{"compound": "Te-doped AlAs (F-43m, 6.25% of As sites substituted, 1.4×10²¹ cm⁻³)", "system": "host at its undoped r2SCAN lattice constants, with an ordered array of neutral impurities", "method": "r2SCAN meta-GGA", "remark": "not checked against measurements", "mean linear eigenstrain of the cell [%]": 0.414, "(Δa/a)/N_dopant [Å^3]": 3.03, "computed bandgap variation arising from impurity-induced lattice strain alone [eV]": 0.019}
{"compound": "AlSb (space group F-43m) doped with 2.7×10²⁰ cm⁻³ C occupying 1.56% of the Sb sublattice", "system": "periodically arranged neutral dopants, cell fixed to the undoped r2SCAN+rVV10 one", "method": "r2SCAN meta-GGA", "remark": "not checked against measurements", "mean linear eigenstrain of the cell [%]": -0.449, "(Δa/a)/N_dopant [Å^3]": -16.76, "computed bandgap variation arising from impurity-induced lattice strain alone [eV]": -0.019}
{"compound": "2H-WS2 (P63/mmc) containing 2.3×10²¹ cm⁻³ substitutional Te_S defects (6.25% of S sites)", "system": "neutral impurities arranged periodically in the bulk layered host, at the pure host's r2SCAN+rVV10 lattice constants", "method": "r2SCAN+rVV10", "remark": "not checked against measurements", "mean linear eigenstrain of the cell [%]": 1.175, "lattice strain Δc/c₀ at zero stress [%]": 2.432, "lattice strain ε⊥c for an unconstrained cell [%]": 0.547, "(Δa/a)/N_dopant [Å^3]": 5.11, "computed bandgap variation arising from impurity-induced lattice strain alone [eV]": 0.120}
{"compound": "Sb-substituted 2H-WSe2 (P63/mmc, 2.08% of Se replaced, N_Sb = 6.7×10²⁰ cm⁻³)", "system": "neutral impurities arranged periodically in the bulk layered host, at the pure host's r2SCAN+rVV10 lattice constants", "method": "r2SCAN+rVV10", "remark": "not checked against measurements; rough, as the carriers share unlike valleys", "mean linear eigenstrain of the cell [%]": 0.093, "lattice strain Δc/c₀ at zero stress [%]": -0.129, "lattice strain ε⊥c for an unconstrained cell [%]": 0.205, "(Δa/a)/N_dopant [Å^3]": 1.39, "computed bandgap variation arising from impurity-induced lattice strain alone [eV]": -0.008}
{"compound": "AlSb (space group F-43m) doped with 5.4×10²⁰ cm⁻³ Mg occupying 3.12% of the Al sublattice", "system": "periodically arranged neutral dopants, cell fixed to the undoped r2SCAN+rVV10 one", "method": "r2SCAN meta-GGA", "remark": "not checked against measurements", "mean linear eigenstrain of the cell [%]": 0.125, "(Δa/a)/N_dopant [Å^3]": 2.34, "computed bandgap variation arising from impurity-induced lattice strain alone [eV]": 0.005}
{"compound": "cubic SrTiO3 (Pm-3m) with Cl/(Cl+O) = 4.17% (2.1×10²¹ cm⁻³)", "system": "host at its undoped r2SCAN lattice constants, with an ordered array of neutral impurities", "method": "r2SCAN meta-GGA", "remark": "not checked against measurements; forms that distort the whole host were lower", "mean linear eigenstrain of the cell [%]": 1.105, "(Δa/a)/N_dopant [Å^3]": 5.27, "computed bandgap variation arising from impurity-induced lattice strain alone [eV]": -0.074}
{"compound": "GaSb (space group F-43m) doped with 2.7×10²⁰ cm⁻³ O occupying 1.56% of the Sb sublattice", "system": "ordered array of neutral impurities with 3m local symmetry, at the pure host's r2SCAN+rVV10 lattice parameters", "method": "r2SCAN meta-GGA", "remark": "another form is close in energy, and other methods may prefer it", "mean linear eigenstrain of the cell [%]": -0.221, "(Δa/a)/N_dopant [Å^3]": -8.05}
{"compound": "R3m-phase InGaZnO4 doped on the Zn site at Ge/(Ge + Zn) = 11.1 at.% (1.4×10²¹ Ge atoms/cm³)", "system": "layered crystal, Ga and Zn never sharing a layer, neutral dopant supercell, cell not relaxed after doping (undoped r2SCAN lattice), m site", "method": "r2SCAN meta-GGA", "remark": "not checked against measurements", "mean linear eigenstrain of the cell [%]": 0.368, "lattice strain Δc/c₀ at zero stress [%]": 0.570, "lattice strain ε⊥c for an unconstrained cell [%]": 0.266, "(Δa/a)/N_dopant [Å^3]": 2.70, "computed bandgap variation arising from impurity-induced lattice strain alone [eV]": -0.048}
{"compound": "Sc-doped InP (F-43m, 6.25% of In sites substituted, 1.2×10²¹ cm⁻³)", "system": "periodically arranged neutral dopants, cell fixed to the undoped r2SCAN+rVV10 one", "method": "r2SCAN meta-GGA", "remark": "not checked against measurements", "mean linear eigenstrain of the cell [%]": 0.047, "(Δa/a)/N_dopant [Å^3]": 0.38, "computed bandgap variation arising from impurity-induced lattice strain alone [eV]": -0.008}
{"compound": "GaP (F-43m) with Mg on 1.56% of the Ga sites (3.9×10²⁰ cm⁻³)", "system": "periodic array of neutral dopants, at the undoped r2SCAN lattice", "method": "r2SCAN meta-GGA", "remark": "not checked against measurements", "mean linear eigenstrain of the cell [%]": 0.088, "(Δa/a)/N_dopant [Å^3]": 2.29, "computed bandgap variation arising from impurity-induced lattice strain alone [eV]": 0.004}
{"compound": "cubic BN (F-43m) with Cd/(Cd+B) = 3.12% (2.7×10²¹ cm⁻³)", "system": "host at its undoped r2SCAN lattice constants, with an ordered array of neutral impurities", "method": "r2SCAN meta-GGA", "remark": "not checked against measurements", "mean linear eigenstrain of the cell [%]": 1.394, "(Δa/a)/N_dopant [Å^3]": 5.25, "computed bandgap variation arising from impurity-induced lattice strain alone [eV]": -0.055}
{"compound": "Si-doped AlP (F-43m, 6.25% of Al sites substituted, 1.5×10²¹ cm⁻³)", "system": "host at its undoped r2SCAN lattice constants, with an ordered array of neutral impurities", "method": "r2SCAN meta-GGA", "remark": "not checked against measurements", "mean linear eigenstrain of the cell [%]": -0.372, "(Δa/a)/N_dopant [Å^3]": -2.44, "computed bandgap variation arising from impurity-induced lattice strain alone [eV]": -0.020}